Na3BiO4 (P2/c), electrons
functional: HSE06 + spin-orbit coupling
thermoelectric power at room temperature and a carrier density of 1e+18 cm⁻³: -383 uV/K
thermoelectric power at room temperature and a carrier density of 1e+19 cm⁻³: -195 uV/K
thermoelectric power at room temperature and a carrier density of 1e+20 cm⁻³: -61 uV/K

Cu₄La₄O₄Se₃S (P4mm)
functional: r2SCAN meta-GGA
root-mean-square displacement of La along one axis at 0 K: 0.033 angstrom
root-mean-square displacement of Cu along one axis at 0 K: 0.058 angstrom
root-mean-square displacement of O along one axis at 0 K: 0.056 angstrom
root-mean-square displacement of Se along one axis at 0 K: 0.043 angstrom
root-mean-square displacement of S along one axis at 0 K: 0.053 angstrom